Computed values

crystal  symmetry  method  result  lab value
strontium mercury fluoride SrHgF₄  P4/mmm, no. 123  r²SCAN  density of states effective mass for electrons 0.53 m_0; effective DOS N_c (T = 300 K) 9.8e+18 per cm³; hole effective mass 4.1 m_0; m_dh* 5.8 m_0; N_v at 300 K 3.5e+20 per cm³; energy separation between the two highest valence bands 0.00 eV  -
Al₅O₇(OH)  P6₃mc, no. 186  r²SCAN  density of states effective mass for electrons 0.40 m_0; effective DOS N_c (T = 300 K) 6.4e+18 per cm³; E_CB2 − E_CB1 1.63 eV; hole effective mass 3.2 m_0; m_dh* 5.2 m_0; N_v at 300 K 2.9e+20 per cm³  -
AlSO₂Cl₃  P1̄, no. 2  r2SCAN+rVV10  density of states effective mass for electrons 11 m_0; effective DOS N_c (T = 300 K) 9.7e+20 per cm³; E_CB2 − E_CB1 0.04 eV; hole effective mass 6.4 m_0; m_dh* 7.6 m_0; N_v at 300 K 5.2e+20 per cm³  -
Ba3B2N4  Immm  r²SCAN  density of states effective mass for electrons 1.9 m_0; effective DOS N_c (T = 300 K) 6.7e+19 per cm³; E_CB2 − E_CB1 1.52 eV; hole effective mass 1.1 m_0; m_dh* 1.8 m_0; N_v at 300 K 6e+19 per cm³  -
copper sulfide Cu₂S  Pn3̄m, no. 224  r²SCAN  density of states effective mass for electrons 0.47 m_0; effective DOS N_c (T = 300 K) 8e+18 per cm³; E_CB2 − E_CB1 0.00 eV; hole effective mass 2.6 m_0; m_dh* 6.3 m_0; N_v at 300 K 4e+20 per cm³  Cu2S (phase not stated): hole mass 0.7 m_e (300 K)
francium nickel iodide Fr₂NiI₅  I4mm, no. 107  r2SCAN+U+rVV10  density of states effective mass for electrons 1.8 m_0; effective DOS N_c (T = 300 K) 6e+19 per cm³; energy difference from the first conduction band to the next with the same spin 3.98 eV; separation between the spin-up and spin-down conduction band minima 1.15 eV; hole effective mass 1.4 m_0; m_dh* 1.9 m_0  -
spinel CuInSnS₄  Imma, no. 74  r²SCAN  density of states effective mass for electrons 0.39 m_0; effective DOS N_c (T = 300 K) 6.1e+18 per cm³; E_CB2 − E_CB1 0.00 eV; hole effective mass 1.2 m_0; m_dh* 4.9 m_0; N_v at 300 K 2.7e+20 per cm³  -
LaCuTeS  R3̄m, no. 166  r2SCAN+rVV10  density of states effective mass for electrons 0.43 m_0; effective DOS N_c (T = 300 K) 7.1e+18 per cm³; E_CB2 − E_CB1 0.68 eV; hole effective mass 0.83 m_0; m_dh* 2.5 m_0; N_v at 300 K 9.9e+19 per cm³  -
lutetium indium oxide LuInO₃  Pnma, no. 62  r²SCAN  density of states effective mass for electrons 0.34 m_0; effective DOS N_c (T = 300 K) 5e+18 per cm³; E_CB2 − E_CB1 2.35 eV; hole effective mass 1.6 m_0; m_dh* 1.6 m_0; N_v at 300 K 5.2e+19 per cm³  -
lithium neptunium oxide Li₃NpO₄  I4/mmm, no. 139  r²SCAN  density of states effective mass for electrons 8.5 m_0; effective DOS N_c (T = 300 K) 6.2e+20 per cm³; energy difference from the first conduction band to the next with the same spin 0.12 eV; hole effective mass 4.5 m_0; m_dh* 11 m_0; N_v at 300 K 9.5e+20 per cm³  -
CuCmS₂  P2₁/c, no. 14  r²SCAN  density of states effective mass for electrons 0.73 m_0; effective DOS N_c (T = 300 K) 1.6e+19 per cm³; energy difference from the first conduction band to the next with the same spin 0.40 eV; hole effective mass 0.74 m_0; m_dh* 1.0 m_0; N_v at 300 K 2.6e+19 per cm³  -
Eu2ZnNiO6  P21/c  r2SCAN+U  density of states effective mass for electrons 7.6 m_0; effective DOS N_c (T = 300 K) 5.2e+20 per cm³; energy difference from the first conduction band to the next with the same spin 0.00 eV; separation between the spin-up and spin-down conduction band minima 0.99 eV; hole effective mass 9.4 m_0; m_dh* 12 m_0  -